Computed values

reaction Mo(C6H6)* + O* → Mo* + cyclo[CH(O)CHCHCHCHCH]* on Mo(111) | harmonic transition-state theory on rev-vdW-DF2 (remark: this method missed its lab check on barriers; the saddle is only one stage's, and another may be higher; DFT didn't follow the whole path) | log10 of the forward rate constant in s⁻¹ at 200 °C, per site at unit coverages -6.8 | log10 of the forward rate constant in s⁻¹ at 300 °C, per site at unit coverages -3.6 | log10 of the forward rate constant in s⁻¹ at 400 °C, per site at unit coverages -1.3 | log10 of the backward rate constant in site⁻¹ s⁻¹ at 300 °C and unit coverages 11.1
monoclinic HfO2, substitutional Ni impurity at the Hf site (Ni_Hf), charge 0, spin 1, about C1 symmetry, nucleus: O with 1 Ni at 2.08 Å and 3 Hf at 2.09 to 2.20 Å, 2.08 Å from the atom with the most spin | HSE06 hybrid DFT (remark: the ground state is unsure) | isotropic ¹⁷O HFCC -27.2 MHz | ¹⁷O axial hyperfine parameter b with A∥ = a + 2b -6.27 MHz | ¹⁷O quadrupole coupling constant -1.79 MHz | nuclear quadrupole coupling asymmetry η 0.23 | Voronoi atomic spin population ρ 0.071 electrons | integrated s spin density inside the atomic PAW sphere 0.007 electrons